DFT results

* Sn4SSeTe2 [R-3m]: r2SCAN mass per unit volume 6.037 g/cc, nearest-neighbor distance averaged over all atoms 3.029 angstrom, length of lattice vector a 4.350 angstrom, lattice parameter c 42.34 angstrom, mean Sn–neighbor distance (6 nearest neighbors) 3.072 angstrom
* orthorhombic Ti2SiGe [Pmc2_1], (1+1) SL: r2SCAN mass per unit volume 5.314 g/cc, nearest-neighbor distance averaged over all atoms 2.518 angstrom, length of lattice vector a 3.681 angstrom, cell length b 5.052 angstrom, lattice parameter c 6.602 angstrom, mean Si–neighbor distance (9 nearest neighbors) 2.609 angstrom
* Sr2Sb2O4BrCl [P-1], 2 + 2 superlattice: HSE06 mass per unit volume 4.483 g/cc, nearest-neighbor distance averaged over all atoms 2.290 angstrom, length of lattice vector a 7.077 angstrom, cell length b 7.732 angstrom, lattice parameter c 8.339 angstrom, mean Cl–neighbor distance (3 nearest neighbors) 2.997 angstrom
* orthorhombic Pb3SnSe4 [Pmm2]: r2SCAN mass per unit volume 7.511 g/cc, nearest-neighbor distance averaged over all atoms 2.941 angstrom, length of lattice vector a 4.338 angstrom, cell length b 8.676 angstrom, lattice parameter c 6.204 angstrom, mean Se–neighbor distance (6 nearest neighbors) 3.082 angstrom